DFT results

Within r2SCAN+rVV10, Pmmn TaNi3(010) on Fm-3m TiC(100) is found to have a work of separation of 4.74 J/m², a shortest distance across of 1.86 Å and a contact potential of 0.132 eV.
Within r2SCAN+rVV10, a film of Pd(111) on B13C2(0001) is found to have a work of separation of 4.60 J/m², a shortest distance across of 2.05 Å and a contact potential of -0.0225 eV.
Within r2SCAN+rVV10, a film of TiAl3(101) on YNbO4(010) is found to have a shortest distance across of 1.83 Å and an interface dipole of 0.124 eV.
ordered BeSnAs0.5P1.5 (space group C2) was studied in HSE06 with spin-orbit coupling where it matters, over all directions, where its electron effective mass equals 0.35 electron masses.
Within r2SCAN+rVV10, a film of TiSi(110) on GaAsO4(01-12) is found to have a shortest distance across of 1.75 Å.
a film of Hf(10-10) on Cu2CdSiSe4(010), lattice match 4 was studied in r2SCAN+rVV10 (remark: this method failed a lab check: work of separation), where its work of separation equals 2.58 J/m².
Within r2SCAN+rVV10, a film of TiC(100) on V(100) is found to have a work of separation of 4.74 J/m², a shortest distance across of 2.00 Å and a contact potential of 0.662 eV.
a film of ThCu2P2(0001) on Ge(111) was studied in r2SCAN+rVV10, where its work of separation equals 1.66 J/m², its shortest distance across equals 2.39 Å and its interface dipole equals -0.356 eV.
a film of DyH2(110) on cubic CdS(110) was studied in r2SCAN+rVV10, where its shortest distance across equals 2.57 Å and its interface dipole equals -3.03 eV.
Within DFT-r2SCAN, Fe5Ni (space group P-3m1) is found to have a bulk modulus of 183 GPa.
the MoO3(100)/CaSe(100) heterointerface was studied in r2SCAN+rVV10 with HSE06 band edges, where its valence offset (film less substrate) equals -2.28 eV and its conduction offset (film less substrate) equals -1.92 eV.
Cmcm SrSn(111) on Fm-3m Rb2S(110) was studied in r2SCAN+rVV10 (remark: this method failed a lab check: work of separation), where its work of separation equals 0.616 J/m².
Lu2MoO6 (space group C2/c) was studied in DFT-r2SCAN, where its bulk modulus equals 138 GPa.
the Au(100)/Ba2ZrO4(001) interface was studied in r2SCAN+rVV10 with HSE06 band edges (remark: this method failed a lab check: a barrier's change between two metals on one substrate), where its electron barrier equals 2.42 eV and its hole barrier equals 2.19 eV.
YZr5N6 (space group C2/m) was studied in DFT-r2SCAN, where its energy given off on taking up solid Cu equals 0.00 eV per Cu atom and its mass that the first step takes up as Cu equals 0.0 %.
Within r2SCAN+rVV10 with HSE06 band edges, the SrNiF6(11-20)/MoSe2(0001) heterointerface is found to have a valence offset (film less substrate) of -3.13 eV and a conduction offset (film less substrate) of -0.698 eV.
Within DFT-r2SCAN, antiperovskite AlCEr3 (remark: 4f moments left out) is found to have a magnetic moment of 0.00 μB per atom.
Within r2SCAN+rVV10, a film of Ca4P2O(110) on GdNbO4(22-1), lattice match 2 is found to have a work of separation of 0.730 J/m², a shortest distance across of 2.28 Å and an interface dipole of -1.09 eV.
a film of SnO(001) on BaZrO3(100) was studied in r2SCAN+rVV10, where its work of separation equals 0.388 J/m², its shortest distance across equals 3.38 Å and its interface dipole equals 0.0272 eV.
Ce(001) on LiYF4(101) (scheelite structure) was studied in r2SCAN+rVV10, where its spacing equals 1.93 Å.
Within r2SCAN+rVV10, a film of Nb(110) on AgAuF4(100) is found to have a shortest distance across of 2.05 Å and an interface dipole of -1.47 eV.
a film of PrNbO4(010) on Ga2AsP(100) [zincblende (110)], lattice match 3 was studied in r2SCAN+rVV10, where its work of separation equals 0.857 J/m², its shortest distance across equals 1.95 Å and its interface dipole equals -1.27 eV.
Within r2SCAN+rVV10, Im-3m Na(100) on Pm-3m FeCo(110) is found to have a work of separation of 1.41 J/m², a shortest distance across of 2.82 Å and a contact potential of -2.36 eV.
AgCaEuSi3 (012) (space group Fmmm) was studied in DFT-r2SCAN, where its work function equals 3.63 eV.